DFT results

Crystal & Symmetry & System & observed & Functional & Remark & Result \\
\hline
ScPdAg & #107 & (100) facet, 8.5 Å film & - & mBEEF & doubtful & N(E) within ~0.2 eV of E_F 0.476 states/eV per atom \\
kesterite CZTSe & #82 & Cd(Cu) defect (site 1 of 2), 1 in 8 & undoped Cu2ZnSnSe4 (I-4): band gap 1.0 eV (direct) & HSE06 & doubtful & computed widest band gap in the vicinity of the Fermi level 0.574 eV \\
CaScCuSe3 & #11 & - & - & optB88-vdW & - & computed E_gap 0.5 eV \\
HfAgGe2 & #129 & (101) facet, 7.1 Å film & - & HSE06 & - & N(E) within ~0.2 eV of E_F 0.302 states/eV per atom \\
TaNbNi2Si2 & #31 & - & - & TM & - & N(E) within ~0.4 eV of E_F 0.589 states/eV per atom \\
Sc5Ru4In & #123 & (110) facet, 4.5 Å film & - & LDA & - & electron work function 3.2 eV \\
Ca6ZnAl & #12 & Zn(i)⁰ defect, 32-atom cell & - & HSE12s & - & N(E) within ~0.4 eV of E_F 0.645 states/eV per atom \\
BaGaSnH & #156 & Sb(Sn) defect, 1 in 9 & - & PBEsol & doubtful & substitution energy -0.1 eV \\
Rb3NaW2O8 & P-3m1 & P substituting for O (2-fold site), 1 in 16 & - & r2SCAN & - & cell parameter a 6.180 Å; lattice parameter c 8.257 Å; average distance from the dopant site to its nearest neighbor 2.319 Å; per-atom volume change ΔV/V_0 5.679 % \\
magnesium molybdate & #15 & freestanding sheet, 2 layers & - & rVV10 & - & ionization energy 8.1 eV \\
InAl5 & #123 & (110) facet, 8.3 Å film & - & HSE03 & - & electron work function 4.2 eV \\
Au5Ag3In6Sn2 & #25 & Au(In)⁰ defect (site 4 of 4), 32-atom cell, from the pure elements & - & r2SCAN & - & formation energy 0.6 eV \\
MgZnS2 & #115 & Ga(Zn) defect, 1 in 8 & - & r2SCAN & - & cell parameter a 3.925 Å; lattice parameter c 5.556 Å; average bond length at the dopant site (4 nearest neighbors) 2.496 Å; per-atom volume change ΔV/V_0 1.465 % \\
CoCu5Al4 & #12 & Co(Cu)⁰ defect (next to 5 Al, 2 Co and 4 Cu), 30-atom cell, from the pure elements & - & PBEsol & - & formation energy -0.2 eV \\
BaMg2Au & R3m & (11-20) surface, 7.2 Å film & - & PBEsol & - & surface energy γ 0.6 J m⁻² \\
Ta3B4 & Immm & S substituting for B (3-fold site), 1 in 20 & - & MACE-MPA-0 (machine-learned potential) & - & substitution energy 3.2 eV \\